Simulation summary

## Fe-Ni compound Fe4Ni (space group C2/m), (100) slab, 11.6 Å film
GGA-PBE results
average nearest-neighbor distance ⟨d_NN⟩: 2.424 Å
separation of the film's two opposite outermost atomic planes: 10.36 Å
minimum atomic pair distance r_min: 2.370 Å

## 4H-Cu(0001) surface, 14.5 Å film
GGA-PBEsol results
average nearest-neighbor distance ⟨d_NN⟩: 2.512 Å
separation of the film's two opposite outermost atomic planes: 12.30 Å
minimum atomic pair distance r_min: 2.506 Å

## WGeSi(110) surface (space group I4mm), 11.5 Å film
GGA-PBEsol results
average nearest-neighbor distance ⟨d_NN⟩: 2.551 Å
separation of the film's two opposite outermost atomic planes: 9.572 Å
minimum atomic pair distance r_min: 2.483 Å

## Co-Au-Zn compound CoAuZn2 (space group P4/mmm), (110) slab, 4.4 Å film
GGA-PBE results
average nearest-neighbor distance ⟨d_NN⟩: 2.500 Å
separation of the film's two opposite outermost atomic planes: 2.745 Å
minimum atomic pair distance r_min: 2.455 Å

## ordered W0.5Mo0.5Te2 (space group Cm), atomically thin sheet, 1 layer
PBE+D3(BJ) results
average nearest-neighbor distance ⟨d_NN⟩: 2.721 Å
thickness t measured between outermost atomic centres: 3.640 Å
lattice parameter along the a axis: 3.508 Å
lattice constant b: 6.076 Å

## Ga2NP(11-20) surface (space group P3m1), 7.1 Å film
GGA-PBE results
average nearest-neighbor distance ⟨d_NN⟩: 2.019 Å
separation of the film's two opposite outermost atomic planes: 6.397 Å
minimum atomic pair distance r_min: 1.871 Å

## wurtzite HgSe(11-20) surface, 10.9 Å film
GGA-PBEsol results
average nearest-neighbor distance ⟨d_NN⟩: 2.615 Å
separation of the film's two opposite outermost atomic planes: 9.002 Å
minimum atomic pair distance r_min: 2.571 Å

## Ca-Pt-Zn compound Ca2PtZn (space group Amm2), (010) slab, 8.5 Å film
GGA-PBE results
average nearest-neighbor distance ⟨d_NN⟩: 2.735 Å
separation of the film's two opposite outermost atomic planes: 6.492 Å
minimum atomic pair distance r_min: 2.527 Å

## ordered Ga0.2Al0.8As0.6Sb0.4(11-20) surface (space group R3m), 4.2 Å film
r²SCAN results
average nearest-neighbor distance ⟨d_NN⟩: 2.442 Å
separation of the film's two opposite outermost atomic planes: 2.938 Å
minimum atomic pair distance r_min: 2.390 Å

## tin antimonide (SnSb) (space group P4/mmm), (100) slab, 12.4 Å film
GGA-PBE results
average nearest-neighbor distance ⟨d_NN⟩: 3.005 Å
separation of the film's two opposite outermost atomic planes: 9.305 Å
minimum atomic pair distance r_min: 2.929 Å

## yttrium copper arsenide (YCuAs2) (space group P4/nmm), (100) slab, 5.8 Å film
GGA-PBEsol results
average nearest-neighbor distance ⟨d_NN⟩: 2.589 Å
separation of the film's two opposite outermost atomic planes: 4.414 Å
minimum atomic pair distance r_min: 2.351 Å

## Pd-Au-Sn compound PdAuSn2, (10-10) surface slab, about 15 Å thick, with Sb for the outermost Sn
GGA-PBE results
average nearest-neighbor distance ⟨d_NN⟩: 2.755 Å
thickness t measured between outermost atomic centres: 13.09 Å
nearest-neighbour separation between a substitutional atom and the host film: 2.745 Å

## rutile MgF2(001) surface, 4.6 Å film
GGA-PBE results
average nearest-neighbor distance ⟨d_NN⟩: 1.908 Å
separation of the film's two opposite outermost atomic planes: 3.112 Å
minimum atomic pair distance r_min: 1.887 Å

## B19 TiPt (space group Pmma), (100) surface, 6.9 Å film
GGA-PBEsol results
average nearest-neighbor distance ⟨d_NN⟩: 2.659 Å
separation of the film's two opposite outermost atomic planes: 4.656 Å
minimum atomic pair distance r_min: 2.615 Å

## AlGa2P2As(11-20) surface (space group P3m1), 3.9 Å film
r²SCAN results
average nearest-neighbor distance ⟨d_NN⟩: 2.305 Å
separation of the film's two opposite outermost atomic planes: 2.558 Å
minimum atomic pair distance r_min: 2.281 Å

## lead tin selenide (Pb4SnSe5) (space group R-3m), (11-20) slab, 4.3 Å film
GGA-PBEsol results
average nearest-neighbor distance ⟨d_NN⟩: 2.791 Å
separation of the film's two opposite outermost atomic planes: 2.014 Å
minimum atomic pair distance r_min: 2.723 Å

## tungsten molybdenum nitride (WMoN) (space group R3m), (11-20) slab, 4.3 Å film
GGA-PBEsol results
average nearest-neighbor distance ⟨d_NN⟩: 1.982 Å
separation of the film's two opposite outermost atomic planes: 3.242 Å
minimum atomic pair distance r_min: 1.937 Å

## ordered Ga0.5Al0.5P(11-20) surface (space group P3m1), 11.5 Å film
GGA-PBEsol results
average nearest-neighbor distance ⟨d_NN⟩: 2.332 Å
separation of the film's two opposite outermost atomic planes: 10.01 Å
minimum atomic pair distance r_min: 2.292 Å

## body-centered cubic Mo(110) surface, 11.0 Å film
DFT-LDA results
average nearest-neighbor distance ⟨d_NN⟩: 2.623 Å
separation of the film's two opposite outermost atomic planes: 8.604 Å
minimum atomic pair distance r_min: 2.605 Å

## Co-Cu-Al compound Co2Cu2Al (space group Imm2), (110) slab, 6.2 Å film
GGA-PBEsol results
average nearest-neighbor distance ⟨d_NN⟩: 2.426 Å
separation of the film's two opposite outermost atomic planes: 4.567 Å
minimum atomic pair distance r_min: 2.337 Å

## ordered Ga0.5Al0.5As, (11-20) surface slab, about 8 Å thick ({110} on the underlying cubic axes), with Sb for the outermost As
GGA-PBEsol results
average nearest-neighbor distance ⟨d_NN⟩: 2.473 Å
thickness t measured between outermost atomic centres: 7.113 Å
nearest-neighbour separation between a substitutional atom and the host film: 2.580 Å

## wurtzite InSb(10-10) surface, 12.2 Å film
GGA-PBE results
average nearest-neighbor distance ⟨d_NN⟩: 2.844 Å
separation of the film's two opposite outermost atomic planes: 10.12 Å
minimum atomic pair distance r_min: 2.792 Å

## CuLaSbO(100) surface (space group P4/nmm), 6.1 Å film
GGA-PBE results
average nearest-neighbor distance ⟨d_NN⟩: 2.415 Å
separation of the film's two opposite outermost atomic planes: 4.233 Å
minimum atomic pair distance r_min: 2.278 Å

## WC-type NbN(11-20) surface, 5.9 Å film
GGA-PBE results
average nearest-neighbor distance ⟨d_NN⟩: 2.115 Å
separation of the film's two opposite outermost atomic planes: 4.224 Å
minimum atomic pair distance r_min: 2.055 Å

## B2 KCl (space group Pm-3m), (110) surface, 13.6 Å film
GGA-PBE results
average nearest-neighbor distance ⟨d_NN⟩: 3.289 Å
separation of the film's two opposite outermost atomic planes: 10.86 Å
minimum atomic pair distance r_min: 3.257 Å

## hafnium titanium nitride (HfTi2N3) (space group C2/c), (010) slab, 13.8 Å film
GGA-PBEsol results
average nearest-neighbor distance ⟨d_NN⟩: 2.086 Å
separation of the film's two opposite outermost atomic planes: 12.09 Å
minimum atomic pair distance r_min: 2.012 Å

## Rb2SnO2 (space group P212121), (100) surface, 11.8 Å film
GGA-PBE results
average nearest-neighbor distance ⟨d_NN⟩: 2.375 Å
separation of the film's two opposite outermost atomic planes: 9.392 Å
minimum atomic pair distance r_min: 2.021 Å

## thallium cadmium tin telluride (Tl2CdSnTe4) (space group I-42m), (100) slab, 4.3 Å film
GGA-PBE results
average nearest-neighbor distance ⟨d_NN⟩: 3.021 Å
separation of the film's two opposite outermost atomic planes: 2.980 Å
minimum atomic pair distance r_min: 2.809 Å

## GeSiO4 (space group Pmn21), (100) surface, 7.0 Å film
GGA-PBEsol results
average nearest-neighbor distance ⟨d_NN⟩: 1.762 Å
separation of the film's two opposite outermost atomic planes: 6.122 Å
minimum atomic pair distance r_min: 1.651 Å

## titanium niobium oxide (TiNbO4) (space group Cmmm), (010) slab, 6.7 Å film
DFT-LDA results
average nearest-neighbor distance ⟨d_NN⟩: 1.891 Å
separation of the film's two opposite outermost atomic planes: 6.112 Å
minimum atomic pair distance r_min: 1.841 Å

## VMnSi4 (space group C2/m), (100) surface, 3.8 Å film
GGA-PBEsol results
average nearest-neighbor distance ⟨d_NN⟩: 2.429 Å
separation of the film's two opposite outermost atomic planes: 2.422 Å
minimum atomic pair distance r_min: 2.399 Å

## R-MnO2(001) surface, 4.6 Å film
GGA-PBEsol results
remark: not the ground state
average nearest-neighbor distance ⟨d_NN⟩: 1.815 Å
separation of the film's two opposite outermost atomic planes: 4.269 Å
minimum atomic pair distance r_min: 1.769 Å